| formula | space group | case | functional | remark | result |
|---|---|---|---|---|---|
| gallium nitride (GaN) | - | vacancy–Ge complex (V_Ga–Ge_Ga) | DFT-r2SCAN | - | lowest obtained energy ΔE_min at 4.5 Å defect spacing and charge -2, measured from the closest-pair configuration 0.47 eV |
| monoclinic ZrO₂ | P2₁/c, no. 14 | Sc–Ca complex (Sc_Zr–Ca_Zr) | DFT-r2SCAN | - | lowest obtained energy ΔE_min at 4.56 Å defect spacing and charge -3, measured from the closest-pair configuration -0.06 eV |
| 4H-SiC | - | Ti–Ge complex (Ti_Si–Ge_Si) | DFT-r2SCAN | - | lowest obtained energy ΔE_min at 4.36 Å defect spacing and charge 0, measured from the closest-pair configuration -0.02 eV |
| monoclinic HfO₂ | - | Mg–F complex (Mg_Hf–F_O) | DFT-r2SCAN | - | lowest obtained energy ΔE_min at 3.57 Å defect spacing and charge -1, measured from the closest-pair configuration 0.61 eV; lowest obtained energy ΔE_min at 3.73 Å defect spacing and charge -1, measured from the closest-pair configuration 0.66 eV; lowest obtained energy ΔE_min at 3.92 Å defect spacing and charge -1, measured from the closest-pair configuration 0.62 eV; lowest obtained energy ΔE_min at 4.28 Å defect spacing and charge -1, measured from the closest-pair configuration 0.63 eV; lowest obtained energy ΔE_min at 4.52 Å defect spacing and charge -1, measured from the closest-pair configuration 0.62 eV; lowest obtained energy ΔE_min at 4.77 Å defect spacing and charge -1, measured from the closest-pair configuration 0.62 eV |
| bixbyite In₂O₃ | Ia3̄, no. 206 | Ga–F complex (Ga_In–F_O) | DFT-r2SCAN | - | lowest obtained energy ΔE_min at 4.78 Å defect spacing and charge +1, measured from the closest-pair configuration 0.31 eV; lowest obtained energy ΔE_min at 4.98 Å defect spacing and charge +1, measured from the closest-pair configuration 0.24 eV |
| zinc-blende GaAs | F-43m | Cu on Ga's site next to Si on As's site | DFT-r2SCAN | Cu_Ga–Si_As can rearrange into a lower defect | lowest obtained energy ΔE_min at 4.7 Å defect spacing and charge -3, measured from the closest-pair configuration -0.42 eV |